| Crystal | Case | Method | Remark | Result |
|---|---|---|---|---|
| 3-layer stack of α-In2Se3 (fourfold side down) in AbBcA BaAcB AbBcA stacking | stacking notation starts at the bottom, capitals mark anions | LDA | not checked against measurements; rough, as the gap is nearly or fully closed; the LDA lacks long-range dispersion | interlayer binding energy (per interface) 12.03 meV/Å² |
| 5-layer MoS2 with AbA BcB AbA BaB AbA stacking | stacking notation starts at the bottom, capitals mark anions | r²SCAN+rVV10 | not checked against measurements | interlayer binding energy (per interface) 22.24 meV/Å²; electrostatic potential step (vacuum above minus below) 0.9 mV; out-of-plane 2D polarization (positive upward) 0.008 pC/m |
| 5-layer stack of WS2 in AbA BcB CaC AbA CaC stacking | stacking notation starts at the bottom, capitals mark anions | LDA | not checked against measurements; the LDA lacks long-range dispersion | interlayer binding energy (per interface) 12.10 meV/Å² |
| ZrSe2/In2S3 heterobilayer with polar α-In2Se3-type In2S3 | 1×1 ZrSe2 on the octahedral side of a 1×1 polar layer, the latter strained to match with its dipole pointing away from the interface | r²SCAN+rVV10 | not checked against measurements | interlayer binding energy 17.16 meV/Å²; interlayer spacing between the facing atomic planes 3.030 Å; electron transfer from the polar layer to ZrSe2 -1.85 ×10¹² cm⁻² |
| monolayer H-WTe2 on a polar monolayer of α-In2Se3 | 2×2 on √3×√3 cells, rotated by 30°, the polar layer strained to fit, the polar layer's dipole towards H-WTe2, which lies on its fourfold side | optB86b-vdW | not checked against measurements | interlayer binding energy 17.79 meV/Å²; interlayer spacing between the facing atomic planes 3.570 Å; electrostatic potential step (vacuum above minus below) 1.272 V |
| 5-layer stack of WSe2 in AbA BaB CbC BcB CbC stacking | stacking notation starts at the bottom, capitals mark anions | r²SCAN+rVV10 | not checked against measurements | interlayer binding energy (per interface) 22.37 meV/Å²; electrostatic potential step (vacuum above minus below) 48.4 mV; out-of-plane 2D polarization (positive upward) 0.429 pC/m |
| antiparallel bilayer of SnS2 on GaSe sliding from AbbA BaC to AbbA CbA stacking | site letters run upward, cations lowercase and anions uppercase, layers constrained to equal in-plane lattice constants | LDA | not checked against measurements; the LDA lacks long-range dispersion | interlayer binding energy (in AbbA CbA stacking) 10.19 meV/Å² |
| 5-layer stack of BN in Ab Ba Cb Bc Cb stacking | stacking notation starts at the bottom, capitals mark anions | r²SCAN+rVV10 | not checked against measurements | interlayer binding energy (per interface) 21.40 meV/Å²; electrostatic potential step (vacuum above minus below) -125.2 mV; out-of-plane 2D polarization (positive upward) -1.109 pC/m |